First-principles data

Crystal  Symmetry  System  Theory  Remark  ¹¹⁹Sn isotropic hyperfine parameter [MHz]  ¹¹⁹Sn dipolar hyperfine coupling T (A∥ = a_iso + 2T) [MHz]
rutile stannic oxide  P4_2/mnm, tetragonal  O-site vacancy, charge +1, spin 1/2, about C2v symmetry, nucleus: Sn with 5 O at 1.98 to 2.04 Å, 3.98 Å from the atom with the most spin  DFT-HSE06  the isotropic part lacks core polarization  -998  -31.1